Calculated properties

| crystal | space group | case | functional | remark | result |
|---|---|---|---|---|---|
| gas-phase reaction ZrCl(NMe2)3 → Zr(NMe2)3 + Cl | - | - | a collision-limit estimate on CCSD(T)//PBE0-D3(BJ) | not checked against measurements | common logarithm of an upper bound on the high-pressure-limit rate constant in s⁻¹ at 200 °C -40.6; common logarithm of an upper bound on the high-pressure-limit rate constant in s⁻¹ at 300 °C -30.5; common logarithm of an upper bound on the high-pressure-limit rate constant in s⁻¹ at 400 °C -23.4 |
| rutile TiO$_{2}$ supercell (8 formula units) containing 1 oxygen vacancy and 2 Y substituting for Ti | - | lowest arrangement found, (110) film clamped to the lattice of RuO2, space group Cm, the ideal rutile cell's axes a ≤ b, single domain at 0 K and fixed strain | LDA | the same calculation in r2SCAN+rVV10 missed its lab check; the rutile cell is partly reconstructed; for one orientation of the dopants; the cell is polar, so this may be a frozen ferroelectric's response; undoped rutile TiO2 comes out much too soft | large-signal out-of-plane permittivity over ±1 MV/cm 14.5; field-induced polarization perpendicular to the film at 1 MV/cm 1.20 μC/cm2; out-of-plane energy storage density at 1 MV/cm 0.60 J/cm³ |
| the aqueous equilibrium [VF6]⁻ + F⁻ ⇌ [VF7]²⁻ | - | - | r²SCAN-D4/SMD//B3LYP-D4 with 12 explicit outer waters | the same calculation in ωB97M-V/SMD missed its lab check; the method's mean absolute error on like measurements is 1.9 log units | log K for binding at 25 °C -13.7 |
| hcp Co | P63/mmc | Mo on Co's site next to a vacancy of Co, in the lowest form on its migration path | RPBE | a rival form or path lies close; this method missed its lab check | relaxation volume 0.2 Å³ |